Computed values

Formula, Symmetry, System, Functional, Remark, Result
beryllium zinc phosphide (BeZn2P6), Pna21, -, DFT-r2SCAN, -, formation energy per atom -0.33 eV per atom
Zr-Pd-Cu-Au compound Zr2Pd2CuAu3, P21/m, -, DFT-r2SCAN, -, formation energy per atom -0.60 eV per atom
sodium platinum oxide (Na4PtO5), I4/m, -, DFT-r2SCAN, the crystal is unstable, energy required to liberate one O2 molecule -0.52 eV per molecule
RuOF2, P6/mmm, -, DFT-r2SCAN, -, D_calc 2.93 g/cm^3; formation energy with respect to competing phases 29 meV per atom; cohesive energy (E_coh) 4.35 eV per atom
PtGaAl, R-3m, (01-12) surface, DFT-r2SCAN, -, surface energy γ 1.13 J/m^2
AgCuMgSiTe3Se, Pc, -, DFT-HSE06, -, calculated minimum direct band gap 1.95 eV
zirconium nickel boride (ZrNiB2), Cmcm, "(1 0 1) surface plane, no spin", DFT-r2SCAN, -, WF 3.96 eV
MnRh5Al2, P4/mmm, -, DFT-r2SCAN, -, volume per atom 13.6 Å^3/atom
Os3Ga2As5, I-43m, -, G0W0 from r2SCAN (with r2SCAN's spin-orbit coupling added), -, "calculated lowest direct G₀W₀ quasiparticle gap including SOC 0.99 eV; calculated E_g,dir − E_g (G0W0+SOC) 0.42 eV"
Li-Al compound Li8Al, I4/mmm, -, DFT-r2SCAN, -, formation energy per atom -0.03 eV per atom
NbNiSi, Pnma, "(112) surface, no spin", DFT-r2SCAN, -, WF 4.59 eV
Ag4W9S18I4, C2, -, r2SCAN+rVV10, -, bulk modulus 38 GPa
scheelite-type hafnium germanate, -, Ag_i center, "the study of a defect (r2SCAN, against HSE06's band edges)", -, "ΔH_f of the defect at E_F = E_VBM + E_g/2 in its most favorable growth limit 6.58 eV; silver interstitial defect formation energy relative to the pure element, with the Fermi level at midgap 6.58 eV"
PdB2O4, I-42d, -, r2SCAN+rVV10, -, bulk modulus 209 GPa
barium hafnium tin oxide (Ba3HfSn2O9), P4/mmm, -, DFT-r2SCAN, -, total magnetic moment per atom 0.00 Bohr magnetons per atom
chromium manganese carbide (Cr2MnC2), Pnma, (1 0 1) surface plane, RPBE, -, ΔE_H (RPBE) -0.54 eV